an interstitial O2 molecule in amorphous InGaZnO4 of low density (5.24 g/cm³), at a site beside a void where it rests at charge 0 as a triplet O2 molecule, with O bonded to no metal, and O bonded to no metal, Fermi level at the conduction band minimum, against O2 gas by DFT (r2SCAN) (remark: a learned potential made the glass; not checked against measurements, and a related check on crystals missed; without dispersion; one site in one model) → energy of formation for charge state 0 -0.14 eV
Si, Er at a substitutional site, charge state -1, Er relaxed off-center by DFT (r2SCAN) (remark: rough, as an atom is too loosely held to be harmonic) → Er–Si stretching force constant for the 3 nearest Si atoms among the neighbors of Er and of its initial site 6.0 eV/Å², radial force constant for the 4th shortest Er–Si contact (counting Si atoms neighbouring Er or its unrelaxed site) 4.5 eV/Å²